AgTe4Ti2 in P-1 was studied in HSE06, where its theoretical smallest direct gap equals 0.15 eV. InAl3P4 in P-43m was studied in GW (G0W0 from r2SCAN), where its theoretical smallest direct gap equals 2.68 eV, its quasiparticle weight at the valence band maximum equals 0.77, its quasiparticle weight at the conduction band minimum equals 0.80, its theoretical band gap including spin-orbit coupling equals 2.64 eV and its theoretical Eg^dir (with SOC) equals 2.64 eV. C5H7N3O2 in P-1 was studied in r2SCAN+rVV10, where its theoretical smallest direct gap equals 4.39 eV. In2ZrS3 in P21/m was studied in HSE06, where its theoretical smallest direct gap equals 0.52 eV, its theoretical band gap including spin-orbit coupling equals 0.29 eV and its theoretical Eg^dir (with SOC) equals 0.52 eV. Aurivillius-phase Bi2O9SrTa2 in Cmc21 was studied in HSE06, where its theoretical smallest direct gap equals 3.78 eV, its theoretical band gap including spin-orbit coupling equals 3.77 eV and its theoretical Eg^dir (with SOC) equals 3.82 eV. In experiments on Bi2O9SrTa2 (Cmc21), the band gap is 3.94 eV (photoconductivity). NaCaScBr6 in P-31c was studied in HSE06, where its theoretical smallest direct gap equals 4.61 eV and its theoretical band gap including spin-orbit coupling equals 4.39 eV. Within HSE06, C21H17ClFN3O2 in P1 is found to have a theoretical smallest direct gap of 4.44 eV and a theoretical band gap including spin-orbit coupling of 4.41 eV. LaAgTeSe in P21/c was studied in HSE06, where its theoretical smallest direct gap equals 1.21 eV, its theoretical band gap including spin-orbit coupling equals 1.00 eV and its theoretical Eg^dir (with SOC) equals 1.00 eV. Within HSE06, FrMnAlF6 in Imma is found to have a theoretical smallest direct gap of 5.39 eV and a theoretical band gap including spin-orbit coupling of 5.34 eV. C16H20CoN14 in P-1 was studied in HSE06, where its theoretical smallest direct gap equals 3.73 eV. Na2O3Pt in Fddd was studied in HSE06, where its theoretical smallest direct gap equals 3.35 eV, its theoretical band gap including spin-orbit coupling equals 3.28 eV and its theoretical Eg^dir (with SOC) equals 3.30 eV. C13H11CuNO4 in Cc was studied in HSE06, where its theoretical smallest direct gap equals 3.11 eV. Within HSE06, Br4CuLi2 in C2/m is found to have a theoretical smallest direct gap of 2.36 eV. C30H22N2O2S4 in P-1 was studied in HSE06, where its theoretical smallest direct gap equals 1.21 eV and its theoretical band gap including spin-orbit coupling equals 1.19 eV. Within HSE06, F7K2Ta in Pnma is found to have a theoretical smallest direct gap of 7.90 eV, a theoretical band gap including spin-orbit coupling of 7.86 eV and a theoretical Eg^dir (with SOC) of 7.86 eV. Within HSE06, NH4CuWSe4 in P1 is found to have a theoretical smallest direct gap of 2.21 eV, a theoretical band gap including spin-orbit coupling of 1.72 eV and a theoretical Eg^dir (with SOC) of 2.18 eV. Be2Br5Cs in C2 was studied in HSE06, where its theoretical smallest direct gap equals 6.12 eV, its theoretical band gap including spin-orbit coupling equals 5.94 eV and its theoretical Eg^dir (with SOC) equals 5.94 eV. La2(CN2)3 in R-3c was studied in HSE06, where its theoretical smallest direct gap equals 5.00 eV and its theoretical band gap including spin-orbit coupling equals 4.95 eV. Within HSE06, Sr2PrCu2GaO7 in Ima2 (remark: 4f levels left out) is found to have a theoretical smallest direct gap of 3.20 eV. BaMn2O9P2 in C2 was studied in HSE06, where its theoretical smallest direct gap equals 3.37 eV. NaCeP4O12 in P21/c was studied in HSE06, where its theoretical smallest direct gap equals 4.80 eV. O12V5 in P21/c was studied in HSE06, where its theoretical smallest direct gap equals 1.99 eV. Within HSE06, CsHg2Se4Tl in I222 is found to have a theoretical smallest direct gap of 2.08 eV, a theoretical band gap including spin-orbit coupling of 1.96 eV and a theoretical Eg^dir (with SOC) of 2.03 eV. C12H13NO3 in P21 was studied in HSE06, where its theoretical smallest direct gap equals 4.81 eV and its theoretical band gap including spin-orbit coupling equals 4.80 eV.